When O⁻ formation from gaseous LaOCl by electron-induced ion-pair dissociation, leaving LaCl⁺ is calculated with PBE0-D3(BJ)//ωB97X-D3(BJ) (remark: not checked against measurements), the reaction threshold energy from thermochemistry at 0 K is 11.77 eV.
We ran r2SCAN-D4//ωB97X-D3(BJ) on the gas-phase dissociative electron attachment e⁻ + InMe2(NH2) → InMe2⁻ + NH2 (remark: not checked against measurements) and found that its reaction threshold energy from thermochemistry at 0 K is 1.88 eV.
We ran ωB97M-V//ωB97X-D3(BJ) on the gas-phase dissociative electron attachment e⁻ + AsH2Ph → AsH2⁻ + Ph (remark: not checked against measurements) and found that its reaction threshold energy from thermochemistry at 0 K is 1.92 eV.
When dissociative electron capture by gaseous MnBr(CO)₂ to give Mn(CO)₂⁻ and atomic bromine is calculated with ωB97M-V//ωB97X-D3(BJ) (remark: not checked against measurements; a ground state's spin is unsure; spin-contaminated), the reaction threshold energy from thermochemistry at 0 K is 3.17 eV.